We ran PET-MAD-S 1.6+D3(BJ) (machine-learned potential) on the (010) surface of CsMgTlTe2 (space group C2/m) (7.0 Å film) and found that its specific surface energy is 0.4 J m-2.